{"compound": "Y2SiTe", "space_group": "P4/mmm, no. 123", "method": "DFT (PBEsol)", "compression modulus [GPa]": 71}
{"compound": "TaV2MoO6", "space_group": "R3, no. 146", "system": "pressure: 2.5 GPa", "method": "r²SCAN+rVV10", "remark": "doubtful", "maximum site-projected spin moment [μB]": 2.053}
{"compound": "MoPt4", "space_group": "I4/m, no. 87", "system": "-1% (001) biaxial strain", "method": "DFT (PBEsol)", "lowest optical phonon frequency at Γ (imaginary shown as negative) [cm⁻¹]": 122.7}
{"compound": "ordered In0.2Ga0.8P0.4As0.6", "space_group": "R3m, no. 160", "system": "pressure: 1 GPa", "method": "DFT (PBEsol)", "mean atomic volume [Å^3/atom]": 22.4}